crystal  symmetry  case  theory  surface energy per unit area [J m-2]
Mg<sub>2</sub>YIn<sub>3</sub>(100)  No. 65  t<sub>film</sub> = 9.0 Å  r2SCAN meta-GGA  0.85